Zn₃S₂Te in P3m1 by DFT-r2SCAN (remark: without LO-TO splitting) -> highest-frequency Γ mode without LO–TO splitting 331 cm-1
CoB in Pnma, +1.6% biaxial strain in the (001) plane, other dimensions held by PET-MAD-S 1.6 (machine-learned potential) -> elastic strain energy 7.372 meV/atom, mean in-plane stress σ∥ (positive = tensile) 9.461 GPa
Ag3Cu3Sn2 in Amm2, +1.6% biaxial strain in the (001) plane by DFT-PBEsol -> density of states N(E) averaged over approximately EF ± 0.2 eV 0.273 states/eV per atom, mean in-plane stress σ∥ (positive = tensile) 1.790 GPa
InGaAlP₃ in Cm, at 1 GPa by HSE06@PBE -> calculated minimum direct band gap 2.345 eV
Sr4SeS3 in Pm-3m by MACE-MPA-0 (machine-learned potential) -> softest optical mode frequency at q = 0 (negative if unstable) 70.24 cm-1
RbSrLaTeO₆ in F-43m, +1.6% biaxial strain in the (111) plane, other dimensions held by DFT-PBE (remark: doubtful: the cells may differ in a second way, such as a distortion that only some of them made, so their differences needn't come from the stated change) -> elastic strain energy 1.305 meV/atom, mean in-plane stress σ∥ (positive = tensile) 2.508 GPa
Li₂TaNbO₆ in R3, +2% biaxial strain in the (0001) plane, other dimensions held by DFT-PBEsol -> average nearest-neighbor distance ⟨dNN⟩ 1.951 Å, shortest Ta nearest-neighbour distance 1.913 Å, distance from tantalum to the furthest atom in its first coordination sphere 2.095 Å
PtPd3Ge2Si2 in Amm2 by DFT-PBE -> volume per atom 15.4 Å³ per atom
monoclinic InGaO₃ in C2/m, +3% biaxial strain in the (001) plane by PET-OMat-S+D3(BJ) (machine-learned potential) -> elastic strain energy 18.26 meV/atom, mean in-plane stress σ∥ (positive = tensile) 7.478 GPa
Ni in Fm-3m by PET-OMat-S (machine-learned potential) -> isotropic shear modulus μ (Hill approximation) 93.12 GPa, E_VRH 242.9 GPa, elastic constant C11 283.6 GPa, elastic constant C12 168.3 GPa, elastic constant C44 128.4 GPa; vs measured: shear modulus = 76 GPa (electroformed), Young's modulus = 207 GPa, C11 = 244 GPa (single crystal, 298 K), C12 = 153 GPa (fcc), C44 = 124.7 GPa (cubic, single crystal, 298 K)
BaSnF₄ in P2₁ by DFT-PBE -> ρ 4.652 g/cm^3, lattice parameter a 4.691 Å, b-axis lattice constant 5.851 Å, cell angle beta (conventional cell) 95.92 deg, mean Ba-site bond distance (CN = 6) 2.710 Å; vs measured: BaSnF4 (tetragonal, P4/nmm): density = 5.15 g/cm³ (X-ray density)
ZrGe₄SiN₈ in R3m by HSE06@PBE -> calculated band gap 3.05 eV